Crystal	Symmetry	Case	Functional	Remark	Result
AlAs	F-43m	strained along the (110) plane normal, no lateral cell relaxation	DFT (r2SCAN)	-	true tensile stress (at 1.2% tensile strain) 1.69 GPa; true tensile stress (at 3% tensile strain) 4.04 GPa; true tensile stress (at 6% tensile strain) 7.48 GPa; true tensile stress (at 9% tensile strain) 10.3 GPa; true tensile stress (at 12% tensile strain) 12.6 GPa; true tensile stress (at 15% tensile strain) 14.3 GPa
InP	F-43m	ordered alloy with nitrogen at a site fraction x = 1/8 on the phosphorus sublattice, F-43m In8P7N cell, zero net charge, [111] tensile loading, transverse and shear stresses relaxed	RPBE	the structure may change to another form before the highest stress	true tensile stress (at 20.9% tensile strain) 6.71 GPa
IrSi	Pnma	MnP-type structure, axes b < a < c, in tension along [010], other stresses relaxed	DFT-PBEsol	past the first instability in r2SCAN	true tensile stress (at 17.5% tensile strain) 12.4 GPa; true tensile stress (at 20% tensile strain) 15.5 GPa; true tensile stress (at 22.5% tensile strain) 18.1 GPa; true tensile stress (at 25% tensile strain) 19.5 GPa; true tensile stress (at 27.5% tensile strain) 19.8 GPa; true tensile stress (at 30% tensile strain) 19.3 GPa
SrF2	Fm-3m	fluorite-type structure, in tension along [100], other stresses relaxed	RPBE	past the first instability in r2SCAN	true tensile stress (at 47.5% tensile strain) 26.5 GPa; true tensile stress (at 50% tensile strain) 26.5 GPa; true tensile stress (at 52.5% tensile strain) 26.4 GPa; true tensile stress (at 55% tensile strain) 26.2 GPa; true tensile stress (at 57.5% tensile strain) 25.8 GPa
RuO2	P4_2/mnm	rutile-type, [110] uniaxial tension, all other stress components relaxed	RPBE	past the peak, where the crystal may have given way; past the first instability in r2SCAN	true tensile stress (at 9.1% tensile strain) 18.1 GPa
TaAl3	I4/mmm	D0₂₂ structure, uniaxial strain normal to (001), lateral dimensions fixed	DFT-PBEsol	-	true tensile stress (at 1.2% tensile strain) 3.37 GPa; true tensile stress (at 3% tensile strain) 8.01 GPa; true tensile stress (at 6% tensile strain) 14.7 GPa; true tensile stress (at 9% tensile strain) 20.1 GPa; true tensile stress (at 12% tensile strain) 24.2 GPa; true tensile stress (at 15% tensile strain) 27.3 GPa
NiSi	Pnma	isostructural with MnP, axes chosen so that b < a < c, one-dimensional strain normal to (001), lateral dimensions held constant	DFT-PBEsol	the structure may change to another form before the highest stress; not well converged with the k-mesh, so an early peak may not be real; past the first instability in r2SCAN	true tensile stress (at 33% tensile strain) 31.2 GPa; true tensile stress (at 34.3% tensile strain) 32.1 GPa; true tensile stress (at 36% tensile strain) 31.1 GPa; true tensile stress (at 36.8% tensile strain) 30.2 GPa; true tensile stress (at 37.5% tensile strain) 15.4 GPa; true tensile stress (at 39% tensile strain) 16.4 GPa
ZrO2	Pca2_1	polar o-phase (b < c < a setting), uniaxial tensile stress along [010], lateral stresses relaxed	DFT-PBEsol	-	true tensile stress (at 15% tensile strain) 36.7 GPa; true tensile stress (at 15.7% tensile strain) 36.5 GPa; true tensile stress (at 16.2% tensile strain) 36.2 GPa
Mo	Im-3m	ordered alloy with Pb on 1 of 16 Mo sites, neutral Mo15Pb cell of symmetry Pm-3m, in tension along [100], other stresses relaxed	RPBE	-	true tensile stress (at 15% tensile strain) 18.4 GPa
GaSb	F-43m	in tension along [221], other stresses relaxed	RPBE	-	true tensile stress (at 1% tensile strain) 0.72 GPa; true tensile stress (at 2.5% tensile strain) 1.81 GPa; true tensile stress (at 5% tensile strain) 3.36 GPa; true tensile stress (at 7.5% tensile strain) 4.69 GPa; true tensile stress (at 10% tensile strain) 5.77 GPa; true tensile stress (at 12.5% tensile strain) 6.56 GPa
Pt	Fm-3m	in tension along [100], other stresses relaxed	RPBE	sensitive to the electronic smearing	true tensile stress (at 1% tensile strain) 1.17 GPa; true tensile stress (at 2.5% tensile strain) 3.07 GPa; true tensile stress (at 5% tensile strain) 6.25 GPa
TaN	P-62m	ε-phase structure, in tension along [0001], other stresses relaxed	DFT-PBEsol	past the first instability in r2SCAN	true tensile stress (at 35% tensile strain) 78.5 GPa; true tensile stress (at 37.5% tensile strain) 78.0 GPa; true tensile stress (at 40% tensile strain) 76.9 GPa
Ru	Fm-3m	under a constant hydrostatic pressure of 8 GPa, in tension along [100], other stresses relaxed, stress and strain counted from the hydrostatic state	RPBE	past the first instability in r2SCAN	true tensile stress (at 10% tensile strain) 30.9 GPa; true tensile stress (at 12.5% tensile strain) 37.0 GPa; true tensile stress (at 15% tensile strain) 42.1 GPa; true tensile stress (at 17.5% tensile strain) 45.8 GPa; true tensile stress (at 20% tensile strain) 48.2 GPa; true tensile stress (at 22.5% tensile strain) 49.2 GPa